First-principles data

When Bi1 O3 Sb1 (Pnma, #62) is calculated with r²SCAN+rVV10, the bulk modulus K is 34 GPa.
We ran r²SCAN+rVV10 on Na2 S3 Ti1 (C2/m, #12) and found that its bulk modulus K is 52 GPa.
We ran r²SCAN+rVV10 on SnSe2 (tin diselenide) (Pnma, #62) and found that its bulk modulus K is 37 GPa.
We ran r²SCAN on Al12 Ti1 (Cmmm, #65) and found that its bulk modulus K is 99 GPa.
We ran r²SCAN+rVV10 on Ge2 Hg1 Mg1 P4 (I-4, #82) and found that its bulk modulus K is 76 GPa.
We ran GGA-PBEsol on Cs1 Hf4 N1 O7 (C2/c, #15) and found that its bulk modulus K is 53 GPa.
When As1 In2 Li1 Te2 (P-4m2, #115) is calculated with r²SCAN+rVV10, the bulk modulus K is 36 GPa.
We ran r²SCAN on Ta3Mo2Ni4 (I4/mmm) and found that its bulk modulus K is 241 GPa.
We ran r²SCAN+rVV10 on As1 O7 Re1 Te1 (Pc, #7) and found that its bulk modulus K is 26 GPa.
We ran r²SCAN+rVV10 on C3H10PO3N (P21, #4) and found that its bulk modulus K is 18 GPa.
We ran r²SCAN on Co10 Mg1 Si5 Zn4 (P4/mmm, #123) and found that its bulk modulus K is 184 GPa.
We ran r²SCAN on Ga2 N4 Sn1 Zn1 (Cmc21, #36) and found that its bulk modulus K is 174 GPa.
We ran r²SCAN on N2 Sr1 Zr1 (P63/mmc, #194) and found that its bulk modulus K is 160 GPa.
When Cs1 La1 Te2 (Cmcm, #63) is calculated with r²SCAN+rVV10, the bulk modulus K is 28 GPa.
We ran r²SCAN on Ge2 Sr5 (C2/c, #15) and found that its bulk modulus K is 23 GPa.
We ran r²SCAN on Co7Ni3 (Amm2) and found that its bulk modulus K is 217 GPa.
We ran GGA-PBEsol on As2 Ni1 Pr1 (P4/nmm, #129) and found that its bulk modulus K is 99 GPa.
We ran r²SCAN+U on As1 Fe1 O3 (R-3, #148) and found that its bulk modulus K is 35 GPa.
We ran r²SCAN on C15 CeOs2 and found that its bulk modulus K is 220 GPa.
When FeAl31O48 (P1) is calculated with r²SCAN, the bulk modulus K is 255 GPa.
When PtAg2 (Cmcm) is calculated with r²SCAN+rVV10, the bulk modulus K is 157 GPa.
When TlBiMn2O6 (R3) is calculated with r²SCAN+rVV10, the bulk modulus K is 45 GPa.
When BaHf2SnS6 (P21/m) is calculated with r²SCAN+rVV10, the bulk modulus K is 39 GPa.
When Sm3Sb5O12 (I-43m) is calculated with r²SCAN, the bulk modulus K is 67 GPa.
We ran r²SCAN on B6 Hg1 Mg3 O13 (Cm, #8) and found that its bulk modulus K is 177 GPa.
We ran r²SCAN on Sc3V6C8 (P-31m) and found that its bulk modulus K is 205 GPa.
When CsGaPo2 (I4/mcm) is calculated with r²SCAN, the bulk modulus K is 16 GPa.
When ThAsI (Pnma) is calculated with r²SCAN+rVV10, the bulk modulus K is 54 GPa.
When Ge3 Rh1 Sr1 (P4/nmm, #129) is calculated with r²SCAN, the bulk modulus K is 67 GPa.
When F2 N6 Y6 Zr1 (R-3m, #166) is calculated with r²SCAN+rVV10, the bulk modulus K is 145 GPa.
We ran r²SCAN on Ni2PdPt2 (R-3m) and found that its bulk modulus K is 214 GPa.
When Pd5 Ra1 (P6/mmm, #191) is calculated with r²SCAN, the bulk modulus K is 107 GPa.